DFT results

Crystal, System, Functional, Se partial atomic charge (Hirshfeld) [e], Hirshfeld charge on the terminal H atom bonded to the central Se [e], Hirshfeld group charge of t-BuNH [e]
gaseous SeH(NHtBu), name: (tert-butylamido)hydridoselenium, ωB97X-D3(BJ), 0.03, 0.02, -0.05